Simulation summary

Q: What does HISS give for Au on Si's site near the interface of SiO2 on Si0.75Ge0.25(001) strained to Si (3.6 Å into the Si0.75Ge0.25 from interface 1) (remark: one site in one model; shallow levels aren't counted)?
A: The q(E_F = E_VBM), Si0.75Ge0.25 is 0.00 e and the stable charge state at the CBM of Si0.75Ge0.25 is -1 e.